DFT results

rev-vdW-DF2 predicts that the reaction Ni(Me-amd)* → Ni(CH3NC(CH2)NCH3)* + H* on Si-terminated NiSi2(111) (Me-amd: N,N'-dimethylacetamidinate) (remark: this method missed its lab check) has a forward barrier E_a,fwd, referenced to the adsorbed reactant of 1.49 eV.